DFT results

1. S_Ni at the Σ11 (113)[1-10] symmetric tilt grain boundary in CaF2-type NiSi2, replacing Ni at the most compressed boundary site, coverage of one solute atom per 0.72 nm²: r2SCAN (remark: not checked against measurements; the solute relaxes over 1 Å off that site) segregation energy from a substitutional site in bulk NiSi2 (negative if bound) -0.06 eV